compound	space group	method	remark	result
NaLiTeF6	P42nm	HSE06	-	theoretical Eg 5.39 eV
half-Heusler BiCoHf	-	r²SCAN	-	cell volume per atom 19.4 Å3/atom
Mg8Pd2Si	C2/m	r²SCAN	-	mean Mg Bader volume 7.7 Å^3; mean Pd Bader volume 51.2 Å^3; mean Si Bader volume 46.9 Å^3
triclinic Mo2O13P3	P-1	r2SCAN+U	-	G-modulus 26.2 GPa; tensile modulus 65.3 GPa; Poisson's ratio σ 0.25; volumetric mass density 3.13 g/cm^3; hydrostatic bulk modulus 23.5 GPa; elastic anisotropy (universal index) 6.8
tetragonal OsRb2Cl4F2	I4/mmm	r2SCAN+rVV10	-	VB1–VB2 splitting in the spin channel of the VBM 0.49 eV
trigonal Sn2Pt2CaBa	P-3m1	r²SCAN	-	absorption cross section per unit volume of a small sphere in water from 400 to 700 nm 26 μm²/μm³; absorption cross section per unit volume of a small sphere in water from 700 to 1350 nm 6.0 μm²/μm³
monoclinic CsV3O19P5	Cm	r2SCAN+U shifted to the HSE06 gap	-	long-wavelength refractive index 1.83; electronic contribution to the dielectric constant 3.33; n(589 nm) 1.93; long-wavelength refractive-index anisotropy 0.069; Δn(589 nm) 0.077; photon energy at which the direct absorption coefficient reaches 1 μm⁻¹ 2.59 eV
ZrTi3N	Pm-3m	r²SCAN	metallic, and in good metals electrons carry most of the heat	ratio of bulk modulus to shear modulus 2.22; speed of sound (longitudinal) 6.73 km/s; transverse sound velocity 3.57 km/s; average sound speed v_avg 3.99 km/s; Debye temp. 480 K; theoretical minimum κL 1.3 W m⁻¹ K⁻¹
rhombohedral Ag3CmS3	R-3	r²SCAN	-	Cm spin moment magnitude (with SOC) 6.50 μ_B
cubic AlRuFeNb	F-43m	r2SCAN shifted to the HSE06 gap	-	α at 589 nm (direct transitions only) 34 per μm; photovoltaic efficiency limit of a 0.5 μm film from direct optical transitions 24.4 %
monoclinic Sc6CoTe5	C2/m	r2SCAN+rVV10	-	maximum integrated spin magnetization within an atomic sphere 0.35 μ_B
Li2GaH5	I41/amd	r²SCAN	-	cell volume per atom 10.4 Å3/atom
hexagonal AlSr3N3	P6_3/m	r²SCAN	-	enthalpy of formation -0.97 eV/atom
orthorhombic InCuHf	Cmcm	r²SCAN	-	product of resistivity and electron mean free path along the least favourable axis 28.6 ×10⁻¹⁶ Ω m²
hexagonal Pt2YbB	P6_222	r²SCAN	-	Yb 5d contribution to N(EF) in states per eV per Yb atom 0.20; Yb 4f contribution to N(EF) in states per eV per Yb atom 4.45; Pt 5d contribution to N(EF) in states per eV per Pt atom 0.16; B 2p contribution to N(EF) in states per eV per B atom 0.23
CaMgZnGa2	I-4m2	r²SCAN	-	G-modulus 28.2 GPa; tensile modulus 72.2 GPa; Poisson's ratio σ 0.28; volumetric mass density 4.37 g/cm^3; hydrostatic bulk modulus 54.8 GPa; elastic anisotropy (universal index) 0.66
TaRh2Ir	P4/mmm	r²SCAN	-	mean Ta Bader volume 11.8 Å^3; mean Rh Bader volume 14.7 Å^3; mean Ir Bader volume 17.0 Å^3
VRuP2	Pmc21	r²SCAN	-	K0 178 GPa
monoclinic SnThTl2Te4	P2/m	r2SCAN+rVV10 shifted to the HSE06 gap	-	long-wavelength refractive index 3.51; electronic contribution to the dielectric constant 12.3; n(589 nm) 5.06; long-wavelength refractive-index anisotropy 0.134; Δn(589 nm) 0.843; photon energy at which the direct absorption coefficient reaches 1 μm⁻¹ 1.70 eV
rhombohedral HfSrAs2	R3m	r2SCAN+rVV10	-	theoretical Eg 0.00 eV
CaAu3Ge	P4/nmm	r²SCAN	-	Ge quadrupolar coupling constant CQ (absolute value) 7.96 MHz; highest nuclear quadrupole resonance frequency of germanium 1.33 MHz
monoclinic LiVO8I2	P2_1/c	HSE06	-	theoretical Eg 4.18 eV
triclinic C20H16N6O8S2	P-1	r2SCAN+rVV10	-	enthalpy of formation -0.22 eV/atom
rhombohedral Cu2RhBa	R-3m	r²SCAN	-	K0 71 GPa